HSE06 on r²SCAN geometries predicts that Re on Si's site at the 90° Shockley partial in Si (Fd-3m) (Burgers vector 1/6⟨112⟩, line along ⟨110⟩, glide plane (111), core structure: glide set, with the single-period reconstruction, one defect per 15.4 Å of line) (remark: the same calculation in r2SCAN missed its lab check) has a defect–dislocation binding energy for q = -1, positive for attraction of 1.33 eV and a defect–dislocation binding energy for q = 0, positive for attraction of 1.32 eV.
HSE06 on r²SCAN geometries predicts that silver impurity on a germanium site at a pure-edge Lomer dislocation in cubic germanium (No. 227) (Burgers vector 1/2⟨110⟩, line along ⟨110⟩, glide plane (001), core structure: 5/7 ring, one defect per 16.1 Å of line) (remark: the same calculation in r2SCAN missed its lab check in Si; may be much too strong, as the cell's other dislocations add to the shear; an electronic state is unsure; the crystal between the cell's cores is strongly sheared) has an Eb to the dislocation, attraction positive, EF − E_VBM = 12% of Eg, q = -1 at the core and +1 in the bulk of 1.11 eV and a defect–dislocation binding energy for q = -1, positive for attraction of 1.23 eV.
HSE06 on r²SCAN geometries gives B substituting for C at the Si core of a 90° Shockley partial in cubic silicon carbide (No. 216) (Burgers vector 1/6⟨112⟩, line along ⟨110⟩, glide plane (111), core structure: glide set, with the double-period reconstruction, one defect per 12.3 Å of line) (remark: the same calculation in r2SCAN missed its lab check in Si) an Eb to the dislocation (Eb > 0 attractive), EF at midgap, q_core = +1, q_bulk = -1 of 1.78 eV, a defect–dislocation binding energy for q = +1, positive for attraction of 3.21 eV and a defect–dislocation binding energy for q = -1, positive for attraction of 1.05 eV.
HSE06 on r²SCAN geometries predicts that substitutional In on the P site at the P-core 90° Shockley partial in cubic indium(III) phosphide (No. 216) (Burgers vector 1/6⟨112⟩, line along ⟨110⟩, glide plane (111), core structure: glide set, with the double-period reconstruction, one defect per 16.7 Å of line) (remark: the same calculation in r2SCAN missed its lab check in Si) has an Eb to the dislocation (Eb > 0 attractive), EF at midgap, q_core = 0, q_bulk = +1 of 2.14 eV, a defect–dislocation binding energy for q = 0, positive for attraction of 2.19 eV, a defect–dislocation binding energy for q = -1, positive for attraction of 2.18 eV and a defect–dislocation binding energy for q = -2, positive for attraction of 2.36 eV.
r²SCAN gives substitutional Ti on the Al site at a perfect basal ⟨a⟩ screw dislocation in hexagonal aluminum nitride (No. 186) (Burgers vector 1/3⟨11-20⟩, line along ⟨11-20⟩, core structure: shuffle set, in the middle of a six-membered ring, one defect per 12.4 Å of line) (remark: this method missed its lab check in Si) a defect–dislocation binding energy for q = +1, positive for attraction of 0.70 eV, a defect–dislocation binding energy for q = 0, positive for attraction of 1.40 eV and a defect–dislocation binding energy for q = -1, positive for attraction of 1.97 eV.
HSE06 on r²SCAN geometries predicts that substitutional N on the As site at the As-core 90° Shockley partial in cubic gallium(III) arsenide (No. 216) (Burgers vector 1/6⟨112⟩, line along ⟨110⟩, glide plane (111), core structure: glide set, with the double-period reconstruction, one defect per 16.0 Å of line) (remark: the same calculation in r2SCAN missed its lab check in Si) has a defect–dislocation binding energy for q = 0, positive for attraction of 0.92 eV.
RPBE on PBEsol geometries predicts that Mg_W at a ⟨100⟩-type edge dislocation in cubic tungsten (No. 229) (Burgers vector ⟨100⟩, line along ⟨011⟩, glide plane (011), one defect per 8.9 Å of line) (remark: the same calculation in r2SCAN missed its lab check) has a binding energy to the dislocation (positive = attractive) of 1.10 eV.
dielectric-dependent r²SCAN hybrid on r²SCAN geometries gives Mg substituting for Al at the As core of a 90° Shockley partial in cubic aluminum arsenide (No. 216) (Burgers vector 1/6⟨112⟩, line along ⟨110⟩, glide plane (111), core structure: glide set, with the double-period reconstruction, one defect per 16.1 Å of line) (remark: the same calculation in r2SCAN missed its lab check in Si; includes the potential of a charged line, which depends on the cell) a defect–dislocation binding energy for q = -1, positive for attraction of 0.83 eV.